Simulation summary

Task: estimate the LDA result for Cu substituting for Au (next to 6 Ga and 3 Mg) in MgAuGa (P31m) (1 in 9) (remark: doubtful: it includes the strain energy of another functional's geometry).
Answer: energy of substitution 0.6 eV